DFT results

Compound, System, Method, Remark, ΔE_rxn [eV]
an O vacancy near the interface of nitrided SiO2 on the polar faces of 4H-SiC, "2.3 Å into the amorphous SiO2 from interface 1, the Si face, (0001), of 4H-SiC against nitrided SiO2, total charge 0, reaction: among the atoms of Si-Si + HF, a step that breaks Si-Si and F-H and forms Si-H, Si-H and Si-F", HISS, one path at one site in one model; not checked against measurements, 0.04